First-principles data

- gas-phase dissociation InH2(NMe2)⁺ → InH(NMe2) + H⁺: ωB97M-V//ωB97X-D3(BJ) (remark: not checked against measurements) ΔE of dissociation at 0 K 9.19 eV
- gas-phase dissociation PbH4⁺ (in loosely held pieces) → PbH3 + H⁺: ωB97M-V//ωB97X-D3(BJ) (remark: not checked against measurements) ΔE of dissociation at 0 K 7.95 eV